Simulation summary

With DFT-HSE06, we obtain for the nitrogen-silicon pair (N_O–Si_Zr) in monoclinic ZrO₂ (P2₁/c) (charge 0, spin 1/2, on the O site with 4 Zr at a mean 2.21 Å, about C1 symmetry, nucleus: Zr with 6 O at 2.03 to 2.26 Å and 1 N at 2.46 Å, 2.46 Å from the atom with the most spin) (remark: this charge is never the stable one; the isotropic part lacks core polarization) a ⁹¹Zr anisotropic hyperfine coupling constant b (A∥ = a + 2b) of -2.91 MHz.